First-principles data

PW91 run on Fe2P-type Pt2Ge(10-10) (space group P-62m), 11.9 Å film finished: E_vac − EF = 5.09 eV
LDA run on PdSn(010) (space group Pnma), 8.0 Å film finished: E_vac − EF = 4.45 eV
PBE+D3(BJ) run on Zr2Sn2SSe7 (space group Cm), atomically thin sheet, 1 layer finished: E_vac − EF = 5.83 eV
PBE run on Na2SeO(110) (space group P4/mmm), 4.1 Å film finished: E_vac − EF = 3.99 eV
r2SCAN+SOC run on VW2N3 (space group Amm2), (010) surface, 5.7 Å film finished: E_vac − EF = 4.57 eV
r2SCAN run on PdNi5(100) (space group C2/m), 7.5 Å film finished: E_vac − EF = 4.25 eV
r2SCAN run on C49 HfSi2(110), 7.1 Å film finished: E_vac − EF = 3.21 eV; vs experimental value: HfSi2 (Cmcm): work function 4.51 eV (298 K)
PBE run on half-Heusler YPtSb(110), 13.9 Å film finished: E_vac − EF = 3.55 eV
optB88-vdW run on WMoC(010) (space group Pna2_1), 9.1 Å film finished: E_vac − EF = 4.44 eV
r2SCAN run on TaMo, (010) film, about 9 Å thick ({110} on the underlying cubic axes) finished: E_vac − EF = 4.73 eV
r2SCAN run on delta-WN(11-20), 8.5 Å film finished: E_vac − EF = 4.49 eV; vs experimental value: WN (phase not stated): work function 5 eV
WC run on WSeTe, niobium dopant on a tungsten site in a sheet, 1 in 12 finished: E_vac − EF = 5.17 eV
AM05 run on rutile VO2(001) (space group P4_2/mnm), 5.6 Å film finished: E_vac − EF = 4.65 eV; vs experimental value: VO2 (P21/c): work function 4.81 eV
PBEsol run on VSiC2 (space group R3m), (11-20) surface, 7.7 Å film finished: E_vac − EF = 4.52 eV
PBEsol run on TaW(010) (space group Cmme), 11.5 Å film finished: E_vac − EF = 4.92 eV
r2SCAN run on CoCu (space group P-6m2), (11-20) surface, 7.4 Å film finished: E_vac − EF = 4.48 eV